{"compound": "RuFe₂Mn", "space_group": "I4/mmm", "method": "MACE-MPA-0 (machine-learned potential)", "lowest optical phonon at the zone centre (negative if imaginary) [cm⁻¹]": 142.2}
{"compound": "In2AlBAs4", "space_group": "Amm2", "method": "N12", "lowest optical phonon at the zone centre (negative if imaginary) [cm⁻¹]": 46.27}
{"compound": "AgCsI₂", "space_group": "P4/nmm", "method": "DFT (PBEsol)", "lowest optical phonon at the zone centre (negative if imaginary) [cm⁻¹]": 17.89, "mean electronic relative permittivity": 4.301, "long-wavelength refractive index (mean over directions)": 2.074, "birefringence (extraordinary less ordinary index)": -0.115}
{"compound": "PtZrHfS₆", "space_group": "P3m1", "system": "+2.25% (0001) biaxial strain, out-of-plane dimension fixed", "method": "HSE06+D3(BJ)", "lowest optical phonon at the zone centre (negative if imaginary) [cm⁻¹]": 26.41}
{"compound": "SiGe", "space_group": "R-3m", "system": "+3% biaxial strain parallel to (11-20)", "method": "r2SCAN meta-GGA", "lowest optical phonon at the zone centre (negative if imaginary) [cm⁻¹]": 61.40}
{"compound": "TeP₂O₆F₂", "space_group": "P-3", "system": "-1% biaxial strain parallel to (0001)", "method": "r2SCAN+D3(BJ)", "lowest optical phonon at the zone centre (negative if imaginary) [cm⁻¹]": -47.25}
{"compound": "Al₃W₈B", "space_group": "P422", "method": "MACE-MPA-0 (machine-learned potential)", "lowest optical phonon at the zone centre (negative if imaginary) [cm⁻¹]": 74.84}
{"compound": "tetragonal perovskite TiPbO₃", "system": "under +2.25% shear between [001] and [100]", "measured": "unstrained TiPbO3 (P4mm): electronic permittivity 6.25; unstrained TiPbO3 (tetragonal, P4mm): refractive index 2.75 (at 589 nm)", "method": "DFT (PBEsol)", "lowest optical phonon at the zone centre (negative if imaginary) [cm⁻¹]": 94.39, "mean electronic relative permittivity": 6.983, "long-wavelength refractive index (mean over directions)": 2.643}
{"compound": "CaMgRh2O2", "space_group": "Fmmm", "method": "r2SCAN meta-GGA", "lowest optical phonon at the zone centre (negative if imaginary) [cm⁻¹]": -136.0}
{"compound": "Sb₄O₂S₂TeSe", "space_group": "Cm", "system": "uniaxial strain ∥ [010]: -1%", "method": "PET-OMat-S+D3(BJ) (machine-learned potential)", "lowest optical phonon at the zone centre (negative if imaginary) [cm⁻¹]": 44.67}
{"compound": "Sn5Si2C", "space_group": "P3m1", "system": "at 4 GPa", "method": "DFT (PBEsol)", "lowest optical phonon at the zone centre (negative if imaginary) [cm⁻¹]": 24.17}
{"compound": "Si₂Te", "space_group": "Cmcm", "method": "r2SCAN+rVV10", "lowest optical phonon at the zone centre (negative if imaginary) [cm⁻¹]": 34.22}
{"compound": "MnFeB2", "space_group": "Amm2", "system": "+4.5% biaxial strain in the (001) plane", "method": "DFT (PBEsol)", "lowest optical phonon at the zone centre (negative if imaginary) [cm⁻¹]": 225.3}
{"compound": "InAgAuPd", "space_group": "I-4m2", "method": "DFT (PBEsol)", "lowest optical phonon at the zone centre (negative if imaginary) [cm⁻¹]": 90.20}
{"compound": "Ga₆N₂P₃As", "space_group": "P3m1", "method": "DFT (PBEsol)", "lowest optical phonon at the zone centre (negative if imaginary) [cm⁻¹]": 42.73}
{"compound": "Ga₃InP₂As₂", "space_group": "Pm", "system": "keeping the InGa₃P₂Sb₂ lattice", "method": "r2SCAN meta-GGA", "lowest optical phonon at the zone centre (negative if imaginary) [cm⁻¹]": 57.12}